Computed values

Compound  System  Theory  Remark  Result
Ia-3 In$_2$O$_3$ with 4.8×10²⁰ Hf atoms/cm³ occupying 1.56% of the In positions  charge-neutral periodic doping, site bonded to 6 oxygen atoms, cell fixed to the undoped r2SCAN lattice, dopant site symmetry 2, no spin-orbit interaction  r²SCAN  the same calculation in HSE06 missed its lab check; another form is close in energy, and other methods may prefer it  computed change in the band gap (undoped host with as many electrons in jellium) -0.009 eV; rise of the absorption edge (undoped host with as many electrons in jellium) 0.846 eV; optical effective mass (undoped host with as many electrons in jellium) 0.329 m_e; unscreened plasma energy (undoped host with as many electrons in jellium) 1.41 eV
low-density a-InGaZnO$_4$ model with ρ = 4.75 g·cm⁻³  O atom (bonded to 2 In and 2 Zn; 2.68 Å from the defect) at an O vacancy (charge +2; the missing O was bonded to 3 In and 1 Ga; nearest metals In at 2.0 Å, In at 2.2 Å, Ga at 2.4 Å, In at 2.8 Å and Zn at 3.6 Å)  r²SCAN  not checked against measurements; a learned potential made the glass; includes a lasting rearrangement of the glass; without the cell's charged background, about 0.2 eV higher per unit of positive charge; with the core hole its sign may differ  initial-state O 1s binding-energy shift (relative to its element's mean in the defect-free film) 0.42 eV; initial-state O 1s binding-energy shift (relative to the same atom without the defect) 0.18 eV